Computed values

The reaction NH3(g) → NH2* + H* (dissociative adsorption) at two bonded surface atoms (bare C and bare C) on otherwise H-terminated diamond (110) surface (1.07 nm² cell) was studied in transition-state theory on ωB97M-V//r2SCAN+rVV10 (remark: r2SCAN+rVV10 missed its lab check on barriers), where its log10 of the rate of crossing the barrier in s⁻¹ (from the gas at 1 Torr, per free site, 700 °C) equals -2.9, its log10 of the rate of crossing the barrier in s⁻¹ (from the gas at 1 Torr, per free site, 900 °C) equals -2.0 and its log10 of the rate of crossing the barrier in s⁻¹ (from the gas at 1 Torr, per free site, 1100 °C) equals -1.4. Within transition-state theory on r2SCAN+rVV10, the etch step (*Ge)2(*GeH)Ge(SH) + H2O(g) → (*Ge)2(*GeH)Ge(OH) + H2S(g) (H2O replacing SH) on Ge(100)-(2×1), with one SH and one H on each dimer, and every SH on the same side of the row (at a site where one Ge atom starts bonded to S at 2.26, Ge at 2.45, Ge at 2.46, Ge at 2.50 Å, 1.28 nm² cell) (remark: this method missed its lab check on barriers) is found to have a log10 of the rate of crossing the barrier in s⁻¹ (from the gas at 1 Torr, per free site, 25 °C) of -11.5, a log10 of the rate of crossing the barrier in s⁻¹ (from the gas at 1 Torr, per free site, 250 °C) of -5.8, a log10 of the rate of crossing the barrier in s⁻¹ (from the gas at 1 Torr, per free site, 600 °C) of -2.6, a log10 of the rate constant of crossing the barrier in s⁻¹ (from the adsorbed state, 25 °C) of -8.1, a log10 of the rate constant of crossing the barrier in s⁻¹ (from the adsorbed state, 250 °C) of 0.4 and a log10 of the rate constant of crossing the barrier in s⁻¹ (from the adsorbed state, 600 °C) of 4.8. The etch step (*O)SiF3 + Cl2(g) → *OCl + SiClF3(g) (Cl2 breaking the last Si-O back bond; once the site has reacted with 2 HF) on low-cristobalite SiO₂(101) with 4.9 NH₂ per square nanometre (1.63 nm² cell) was studied in transition-state theory on rev-vdW-DF2//r2SCAN+rVV10 (remark: r2SCAN+rVV10 missed its lab check on barriers; a lower path may exist; the surface is metastable, as it has a lower form), where its log10 of the rate of crossing the barrier in s⁻¹ (from the gas at 1 Torr, per free site, 25 °C) equals -40.5, its log10 of the rate of crossing the barrier in s⁻¹ (from the gas at 1 Torr, per free site, 250 °C) equals -22.3, its log10 of the rate of crossing the barrier in s⁻¹ (from the gas at 1 Torr, per free site, 600 °C) equals -12.5, its log10 of the rate constant of crossing the barrier in s⁻¹ (from the adsorbed state, 25 °C) equals -38.9, its log10 of the rate constant of crossing the barrier in s⁻¹ (from the adsorbed state, 250 °C) equals -17.0 and its log10 of the rate constant of crossing the barrier in s⁻¹ (from the adsorbed state, 600 °C) equals -5.4. Within transition-state theory on HSE06-D3(BJ)//r2SCAN+rVV10, the ligand transfer F* + GaCl3 → Cl* + GaFCl2, which hands Cl to a top Al atom (originally bonded to 2 O and 2 F) on amorphous-phase Al₂O₃, θ(F) = 7.2 nm⁻² (1.11 nm² cell) (remark: r2SCAN+rVV10 missed its lab check on barriers; a higher saddle may lie on the way; a lower path may exist; one patch of a glass that a learned potential made; the products lie above the transition state; the surface is metastable, as it has a lower form) is found to have a log10 of the rate of crossing the barrier in s⁻¹ (from the gas at 1 Torr, per free site, 350 °C) of 3.6, a log10 of the rate constant of crossing the barrier in s⁻¹ (from the adsorbed state, 150 °C) of -0.5, a log10 of the rate constant of crossing the barrier in s⁻¹ (from the adsorbed state, 250 °C) of 2.0 and a log10 of the rate constant of crossing the barrier in s⁻¹ (from the adsorbed state, 350 °C) of 3.7. Within transition-state theory on r2SCAN+rVV10, the etch step (*Si)3SiH + NF2(g) → (*Si)3Si• + NHF2(g) (NF2• taking H) on H-terminated Si(111) (one H per surface Si atom) (1.15 nm² cell) (remark: this method missed its lab check on barriers; semilocal DFT tends to lower or remove radicals' barriers) is found to have a log10 of the rate of crossing the barrier in s⁻¹ (from the gas at 1 Torr, per free site, 25 °C) of -2.7, a log10 of the rate of crossing the barrier in s⁻¹ (from the gas at 1 Torr, per free site, 250 °C) of -0.4, a log10 of the rate of crossing the barrier in s⁻¹ (from the gas at 1 Torr, per free site, 600 °C) of 1.0 and a log10 of the rate constant of crossing the barrier in s⁻¹ (from the adsorbed state, 25 °C) of 5.9.